* HZO in Pc, scandium-for-hafnium substitution (Sc_Hf), polar orthorhombic phase, Hf and Zr in alternate (001) planes, charge -1, atom: Zr with 7 O at 2.01 to 2.28 Å, 3.7 Å from the defect: PBEsol ΔSCF on r²SCAN geometries (remark: such values missed their lab check, which had only other elements) core-level Zr 3d binding-energy shift (relative to the perfect crystal) -0.21 eV
* β-Si3N4(0001) bearing 6.0 NH2 groups and 6.0 NH groups per nm², reaction N-Ta(NMe2)4* + NH3 → N-Ta(NH2)(NMe2)3* + HNMe2 (co-reactant's ligand exchange; following N-H* + Ta(NMe2)5 → N-Ta(NMe2)4* + HNMe2; the grafted Ta is bonded to one NH of the surface), surface supercell of 1.50 nm²: r²SCAN+rVV10 H-N distance at the transition state (a bond that the reaction forms) 1.39 Å, Ta-N distance at the transition state (a bond that the reaction forms) 2.22 Å, N-H distance at the transition state (a bond that the reaction breaks) 1.24 Å, Ta-N distance at the transition state (a bond that the reaction breaks) 2.38 Å, lower bound on the transition state's imaginary frequency 1217 cm-1
* Al–N bond cleavage in Al(OH)2(H2O)-NHAl(OH)2(H2O) (AlN cluster model) by two HF molecules in aqueous solution, microsolvated by 3 additional H2O, c(preassociated etchant) = 1 mol/L, entering ligand first adds to the metal center: LC-ωPBE-D3(BJ)/SMD//B3LYP-D4 (remark: this method missed its lab check; rough, as its top isn't a saddle; the metal has fewer neighbors than in many solids, so may react far more easily than its film; the metal may hold too few waters; ωB97M-V's barriers on metals are below measured ones; forms with a further bridge, which can be much lower, were left out) Gibbs energy barrier at 25 °C (largest rise from the reactants or any minimum reached first) 59.3 kJ/mol, log10 of the Eyring rate per bond in s⁻¹ (25 °C, 1 mol/L of preassociated etchant) 2.4
* B-tantalum pentoxide, rhenium-for-tantalum substitution (Re_Ta): r²SCAN with HSE06 band edges (remark: such peaks were too low in GaN) emission peak if radiative (hole capture at charge +1) 1.55 eV
* the gas-phase dissociation SiCl2(NMe2)2⁺ → SiCl2(NMe2)⁺ + NMe2: ωB97M-V//ωB97X-D3(BJ) (remark: not checked against measurements) dissociation energy at 0 K 2.71 eV
* third transition state in the aqueous cleavage of the Si-Si bond of SiH(OSiH3)2-SiH3 (a cluster model of silicon's native oxide) by HF, 3 further explicit waters, etchant at 1 mol/L, associative path; at this point: 2 H transfers: ωB97M-V/SMD//B3LYP-D4 intrinsic atomic orbital charge on the central Si 1.74 e, intrinsic atomic orbital charge on the leaving Si -0.24 e
* gas-phase dissociation GeMe2(OH)2⁺ → GeMe(OH)2⁺ + CH3: ωB97M-V//ωB97X-D3(BJ) (remark: not checked against measurements) dissociation energy at 0 K 0.77 eV
* a-SiO2-coated a-InGaZnO4, O atom (bonded to 2 In at 1.97 to 2.01 Å and 1 Zn at 1.98 Å; 3.7 Å from the defect's centre; 1.0 Å into the amorphous InGaZnO4 from the interface) at an O vacancy with added H (charge +2; spin moment 1 μB; 1.4 Å into the amorphous InGaZnO4 from the interface) in a stack: HSE (remark: one small model of the interface; includes a wider rearrangement of the stack; atoms move off their sites; the passivant doesn't stay bonded at the defect) intrinsic-atomic-orbital (IAO) charge of O (ground state) -0.97 e